Simulation summary

bare Mo(110), MoCl5 adsorbed on a full inhibitor layer of trichloro(propyl)silane (bound by Si(nPr)Cl3 → SiC3H7* + 3 Cl*; 2.0 per nm²), less one molecule per cell,, 1.54 nm² cell, gas at 10 Pa | transition-state theory on r2SCAN+rVV10 (remark: not checked against measurements; the inhibitors move aside, over an unknown barrier; the reference layer relaxed to a lower form; with estimated vibrations) | log10 of the equilibrium fractional coverage by the intact molecule, ignoring reactions (400 °C) 0.0
amorphous Al2O3 with 7.2 OH per nm², MoCl5 adsorbed on a full inhibitor layer of phenol (bound by phenol + OH* → C6H5O* + H2O; 3.6 per nm²), 1.11 nm² cell, gas at 10 Pa | transition-state theory on HSE06-D3(BJ)//r2SCAN+rVV10 (remark: not checked against measurements; one patch of a glass that a learned potential made; the slab has a lower form; with estimated vibrations) | log10 of the equilibrium fractional coverage by the intact molecule, ignoring reactions (400 °C) -7.8
amorphous SiO2 with 4.1 OH per nm², trimethylindium adsorbed, 1.45 nm² cell, gas at 10 Pa | transition-state theory on rev-vdW-DF2//r2SCAN+rVV10 (remark: not checked against measurements; one patch of a glass that a learned potential made; the slab has a lower form) | log10 of the equilibrium fractional coverage by the intact molecule, ignoring reactions (250 °C) -8.8
bare W(110) surface, MoOCl4 adsorbed on a full inhibitor layer of butanal (bound by butanal → C4H7O* + ½ H2; 4.0 per nm²), less one molecule per cell,, cell footprint 1.48 nm², gas pressure set to 10 Pa | transition-state theory on rev-vdW-DF2//r2SCAN+rVV10 (remark: not checked against measurements; with estimated vibrations) | log10 of the equilibrium fractional coverage by the intact molecule, ignoring reactions (400 °C) 0.0
bare TiN(100) slab, RuO4 adsorbed on a full inhibitor layer of HCOOH (bound by HCOOH → CHO2* + ½ H2; 5.6 per nm²), less one molecule per cell,, cell footprint 1.78 nm², gas pressure set to 10 Pa | transition-state theory on rev-vdW-DF2//r2SCAN+rVV10 (remark: not checked against measurements; with estimated vibrations) | log10 of the equilibrium fractional coverage by the intact molecule, ignoring reactions (250 °C) 0.0
amorphous Ta₂O₅ with 4.7 OH/nm², H2 adsorbed on a full inhibitor layer of (dimethylamino)trimethylsilane (bound by SiMe3(NMe2) + H* → SiC3H9* + C2H7N; 3.9 per nm²), cell footprint 1.27 nm², gas pressure set to 10 Pa | transition-state theory on ωB97M-V//r2SCAN+rVV10 (remark: r2SCAN+rVV10 missed its lab check on layers' densities and losses; one patch of a glass that a learned potential made; the slab has a lower form) | log10 of the equilibrium fractional coverage by the intact molecule, ignoring reactions (250 °C) -7.0
bare C54-TiSi2(001), tetrakis(tert-butoxo)hafnium adsorbed, 1.57 nm² cell, gas at 10 Pa | transition-state theory on rev-vdW-DF2//r2SCAN+rVV10 (remark: not checked against measurements; the slab has a lower form) | log10 of the equilibrium fractional coverage by the intact molecule, ignoring reactions (250 °C) 0.0
Si0.5Ge0.5(100), with OH on each dimer's Si and H on its Ge, on alternate sides of the row, butanethiol adsorbed, cell footprint 1.22 nm², gas pressure set to 10 Pa | transition-state theory on ωB97M-V//r2SCAN+rVV10 (remark: not checked against measurements; one random arrangement of the alloy) | log10 of the equilibrium fractional coverage by the intact molecule, ignoring reactions (250 °C) -7.5
bare Cu(111) surface, tricarbonyl(trimethylenemethane)ruthenium adsorbed on a full inhibitor layer of hexanethiol (bound by HexSH → C6H13S* + ½ H2; 6.1 per nm²), less one molecule per cell,, cell footprint 1.48 nm², gas pressure set to 10 Pa | transition-state theory on rev-vdW-DF2//r2SCAN+rVV10 (remark: not checked against measurements; with estimated vibrations) | log10 of the equilibrium fractional coverage by the intact molecule, ignoring reactions (250 °C) -9.7
bare Ru(0001) surface, HfCl4 adsorbed on a full inhibitor layer of isopropanol (bound by iPrOH → C3H7O* + ½ H2; 3.8 per nm²), cell footprint 1.57 nm², gas pressure set to 10 Pa | transition-state theory on rev-vdW-DF2//r2SCAN+rVV10 (remark: not checked against measurements; it binds more strongly between the inhibitors; rates may be too high at low temperature; with estimated vibrations) | log10 of the equilibrium fractional coverage by the intact molecule, ignoring reactions (250 °C) -10.2
amorphous Si₃N₄ film surface with NH₂ and NH site densities of 4.3 and 4.3 nm⁻², respectively, tricarbonyl(1,3-cyclohexadiene)ruthenium adsorbed on a full inhibitor layer of acetylacetone (enol) (bound by Hacac + NH2* → C5H7O2* + NH3; 3.4 per nm²), less one molecule per cell,, cell footprint 1.16 nm², gas pressure set to 10 Pa | transition-state theory on r2SCAN+rVV10 (remark: not checked against measurements; one patch of a glass that a learned potential made; the slab has a lower form; with estimated vibrations) | log10 of the equilibrium fractional coverage by the intact molecule, ignoring reactions (250 °C) -7.4
bare Co(0001), bis(cyclopentadienyl)cobalt adsorbed on a full inhibitor layer of aniline (bound by aniline → C6H6N* + ½ H2; 2.0 per nm²), less one molecule per cell,, 1.47 nm² cell, gas at 10 Pa | transition-state theory on optB88-vdW//r2SCAN+rVV10 (remark: not checked against measurements; with estimated vibrations) | log10 of the equilibrium fractional coverage by the intact molecule, ignoring reactions (250 °C) -2.0
bare NiSi(010), in the setting Pnma, whose b is the shortest axis, HfCl4 adsorbed on a full inhibitor layer of butanethiol (bound by BuSH → C4H9S* + H*; 4.4 per nm²), less one molecule per cell,, 1.13 nm² cell, gas at 10 Pa | transition-state theory on rev-vdW-DF2//r2SCAN+rVV10 (remark: not checked against measurements; the reference layer relaxed to a lower form; the slab has a lower form; with estimated vibrations) | log10 of the equilibrium fractional coverage by the intact molecule, ignoring reactions (250 °C) -3.5
hydroxylated monoclinic ZrO₂(-111) facet bearing 4.5 bridging OH groups per square nanometer, H2 adsorbed on a full inhibitor layer of acetylacetone (enol) (bound by Hacac + OH* → C5H7O2* + H2O; 3.0 per nm²), cell footprint 1.33 nm², gas pressure set to 10 Pa | transition-state theory on optB88-vdW//r2SCAN+rVV10 (remark: r2SCAN+rVV10 missed its lab check on layers' densities and losses) | log10 of the equilibrium fractional coverage by the intact molecule, ignoring reactions (250 °C) -8.6
amorphous HfO₂ with 6.7 OH/nm², pyridine adsorbed, cell footprint 1.19 nm², gas pressure set to 10 Pa | transition-state theory on HSE06-D3(BJ)//r2SCAN+rVV10 (remark: not checked against measurements; one patch of a glass that a learned potential made) | log10 of the equilibrium fractional coverage by the intact molecule, ignoring reactions (250 °C) -0.1
Cu₂O(100) slab with 5.6 bridge-bonded OH per nm² (native Cu oxide model), tricarbonyl(trimethylenemethane)ruthenium adsorbed on a full inhibitor layer of butylphosphonic acid (bound by BuPO3H2 + OH* → PC4H10O3* + H2O; 5.6 per nm²), less one molecule per cell,, cell footprint 1.43 nm², gas pressure set to 10 Pa | transition-state theory on optB88-vdW//r2SCAN+rVV10 (remark: not checked against measurements; the reference layer relaxed to a lower form; with estimated vibrations) | log10 of the equilibrium fractional coverage by the intact molecule, ignoring reactions (250 °C) -6.5
Si(100)-(2×1), with one Cl on each dimer atom, B2H6 adsorbed, 1.18 nm² cell, gas at 10 Pa | transition-state theory on r2SCAN+rVV10 (remark: not checked against measurements) | log10 of the equilibrium fractional coverage by the intact molecule, ignoring reactions (250 °C) -8.8
model Ru native oxide: disordered RuO₂ overlayer on Ru(0001), 3.8 OH per nm², bis(dimethylamino)dimethylsilane adsorbed, cell footprint 1.57 nm², gas pressure set to 10 Pa | transition-state theory on r2SCAN+rVV10 (remark: not checked against measurements; includes a change of the surface's moments; includes a rearrangement of the surface; one patch of a glass that a learned potential made) | log10 of the equilibrium fractional coverage by the intact molecule, ignoring reactions (250 °C) -1.6